Calculated properties

Formula  Space group  Theory  Formation energy [eV per atom]
RuIr11  Cmmm  r²SCAN  -0.02
Hg2AuIrRh2Y2  Pmmm, No. 47  r2SCAN+rVV10  -0.55
Ta2Se5  R-3m, No. 166  r2SCAN+rVV10  -0.59
ThCu6O8  Fm-3m, No. 225  r2SCAN+U  -1.39